[PBE0-D3(BJ)//ωB97X-D3(BJ)] gas-phase ion-pair formation e⁻ + GeCl2(OiPr) → GeCl(OiPr)⁺ + Cl⁻ + e⁻ (remark: not checked against measurements): 0 K thermochemical threshold energy = 7.67 eV
[B2GP-PLYP-D3(BJ)//ωB97X-D3(BJ)] gas-phase dissociative ionization e⁻ + Ru(Me-amd)(CO)2 → Ru(CO)2⁺ + Me-amd + 2 e⁻, Me-amd: N,N'-dimethylacetamidinato (remark: not checked against measurements): 0 K thermochemical threshold energy = 11.85 eV
[B2GP-PLYP-D3(BJ)//ωB97X-D3(BJ)] ionizing collision of an electron with a free MoO2I molecule producing MoOI + O⁺ + 2e (remark: not checked against measurements): 0 K thermochemical threshold energy = 20.17 eV
[r2SCAN-D4//ωB97X-D3(BJ)] ionizing collision of an electron with a free SO2F2 molecule producing SO2F + F⁺ + 2e (remark: not checked against measurements): 0 K thermochemical threshold energy = 21.89 eV
[CCSD(T)//ωB97X-D3(BJ)] gas-phase dissociative electron attachment e⁻ + AlH2(OSiMe3) → AlH2 + OSiMe3⁻ (remark: not checked against measurements): 0 K thermochemical threshold energy = 2.85 eV
[CCSD(T)//ωB97X-D3(BJ)] the gas-phase dissociative ionization e⁻ + MoO2Cl(NH2) → MoOCl(NH2)⁺ + O + 2 e⁻ (remark: not checked against measurements; some of this molecule's thresholds have a large triples correction): 0 K thermochemical threshold energy = 14.54 eV
[B2GP-PLYP-D3(BJ)//ωB97X-D3(BJ)] dipolar dissociation (DD) channel e⁻ + TaOBr2 → O⁻ + [TaBr2]⁺ + e⁻ (gas phase) (remark: not checked against measurements): 0 K thermochemical threshold energy = 14.42 eV
[ωB97M-V//ωB97X-D3(BJ)] the gas-phase dissociative ionization e⁻ + GaMe2(dmp) → GaMe2⁺ + dmp + 2 e⁻, dmp: 3-dimethylaminopropyl (remark: not checked against measurements): 0 K thermochemical threshold energy = 9.72 eV
[ωB97M-V//ωB97X-D3(BJ)] ionizing collision of an electron with a free AlHF2 molecule producing AlF2 + H⁺ + 2e (remark: not checked against measurements): 0 K thermochemical threshold energy = 17.16 eV
[B2GP-PLYP-D3(BJ)//ωB97X-D3(BJ)] the gas-phase dissociative electron attachment e⁻ + MgCl(NH2) → Mg(NH2)⁻ + Cl (remark: not checked against measurements): 0 K thermochemical threshold energy = 3.83 eV
[r2SCAN-D4//ωB97X-D3(BJ)] the gas-phase dissociative ionization e⁻ + OsH3 → OsH2 + H⁺ + 2 e⁻ (remark: not checked against measurements): 0 K thermochemical threshold energy = 16.65 eV
[PBE0-D3(BJ)//ωB97X-D3(BJ)] the gas-phase dissociative ionization e⁻ + MoCl3(OiPr) → MoCl2(OiPr)⁺ + Cl + 2 e⁻ (remark: not checked against measurements): 0 K thermochemical threshold energy = 11.16 eV
[r2SCAN-D4//ωB97X-D3(BJ)] the gas-phase ion-pair formation e⁻ + CH2NMe2 → NMe2⁺ + CH2⁻ + e⁻, parent molecule: dimethylaminomethyl radical (remark: not checked against measurements; a ground state's spin is unsure; the ion is taken intact, though it has a lower isomer): 0 K thermochemical threshold energy = 11.90 eV
[B2GP-PLYP-D3(BJ)//ωB97X-D3(BJ)] the gas-phase dissociative ionization e⁻ + AlMe(NMe3) → Al(NMe3)⁺ + CH3 + 2 e⁻ (remark: not checked against measurements): 0 K thermochemical threshold energy = 7.42 eV
[ωB97M-V//ωB97X-D3(BJ)] gas-phase dissociative ionization e⁻ + SiF2(NHtBu) → SiF2⁺ + NHtBu + 2 e⁻ (remark: not checked against measurements): 0 K thermochemical threshold energy = 12.95 eV
[B2GP-PLYP-D3(BJ)//ωB97X-D3(BJ)] gas-phase dissociative ionization e⁻ + Ni(allyl)2 → Ni(allyl)⁺ + allyl + 2 e⁻ (remark: not checked against measurements): 0 K thermochemical threshold energy = 10.21 eV
[ωB97M-V//ωB97X-D3(BJ)] reaction MnCl(CO)(g) + e⁻ → Mn(CO)⁻(g) + Cl(g) (remark: not checked against measurements; spin-contaminated): 0 K thermochemical threshold energy = 3.77 eV
[PBE0-D3(BJ)//ωB97X-D3(BJ)] the gas-phase dissociative ionization e⁻ + OsCp → Os + Cp⁺ + 2 e⁻ (remark: not checked against measurements; a structure keeps a stray imaginary mode): 0 K thermochemical threshold energy = 11.72 eV
[ωB97M-V//ωB97X-D3(BJ)] dissociative ionization of gaseous PtO by electron impact to form Pt⁺ + O + 2 e⁻ (remark: not checked against measurements; unsure, as CCSD(T) disagrees; includes a large, rough spin-orbit shift): 0 K thermochemical threshold energy = 12.33 eV
[CCSD(T)//ωB97X-D3(BJ)] reaction AlI3(g) + e⁻ → AlI2⁻(g) + I(g) (remark: not checked against measurements): 0 K thermochemical threshold energy = 0.65 eV
[PBE0-D3(BJ)//ωB97X-D3(BJ)] the gas-phase ion-pair formation e⁻ + Ga(iPr) → Ga⁺ + iPr⁻ + e⁻ (remark: not checked against measurements): 0 K thermochemical threshold energy = 8.57 eV
[B2GP-PLYP-D3(BJ)//ωB97X-D3(BJ)] dissociative electron capture by SnH(NH2)2 in the gas phase giving SnH(NH2) + NH2⁻ (remark: not checked against measurements): 0 K thermochemical threshold energy = 0.87 eV
[B2GP-PLYP-D3(BJ)//ωB97X-D3(BJ)] electron-impact ion-pair formation from gas-phase Rh(OAc) giving Rh⁺ + OAc⁻ (remark: not checked against measurements; an atom's spin-orbit lowering may be too small): 0 K thermochemical threshold energy = 7.78 eV
[ωB97M-V//ωB97X-D3(BJ)] gas-phase dissociative electron attachment e⁻ + Al(dmae) → Al + dmae⁻, dmae: 2-dimethylaminoethoxo (remark: not checked against measurements): 0 K thermochemical threshold energy = 3.59 eV